| formula | system | theory | remark | thermochemical threshold Eth(0 K) [eV] |
|---|---|---|---|---|
| gas-phase dissociative ionization e⁻ + n-C3F7OCF=CF2 → n-C3F7⁺ + CF2CFO + 2 e⁻ | parent molecule: perfluoro(propyl vinyl ether) | r2SCAN-D4//ωB97X-D3(BJ) | - | 10.93 |
| gas-phase PF₃⁺ formation via e⁻ + Rh(CO)(PF₃) → Rh(CO) + PF₃⁺ + 2e⁻ | - | B2GP-PLYP-D3(BJ)//ωB97X-D3(BJ) | not checked against measurements | 12.89 |
| dipolar dissociation (DD) channel e⁻ + SbH₃ → H⁻ + [SbH₂]⁺ + e⁻ (gas phase) | - | ωB97M-V//ωB97X-D3(BJ) | not checked against measurements | 10.65 |
| the gas-phase dissociative ionization e⁻ + SnBr2I → SnBrI + Br⁺ + 2 e⁻ | - | CCSD(T)//ωB97X-D3(BJ) | not checked against measurements | 13.13 |
| gas-phase dissociative electron attachment e⁻ + MoCp2Br → MoCpBr + Cp⁻ | - | r2SCAN-D4//ωB97X-D3(BJ) | not checked against measurements | 1.80 |
| gas-phase dissociative ionization e⁻ + HfCp2Cl → HfCp2⁺ + Cl + 2 e⁻ | - | r2SCAN-D4//ωB97X-D3(BJ) | not checked against measurements | 10.81 |
| gas-phase dissociative electron attachment e⁻ + Mo(EtCp)(CO) → Mo(CO)⁻ + EtCp | - | B2GP-PLYP-D3(BJ)//ωB97X-D3(BJ) | not checked against measurements; spin-contaminated; a ground state's spin is unsure | 3.83 |
| the gas-phase dissociative ionization e⁻ + SnCl3I → SnCl3⁺ + I + 2 e⁻ | - | r2SCAN-D4//ωB97X-D3(BJ) | not checked against measurements | 11.11 |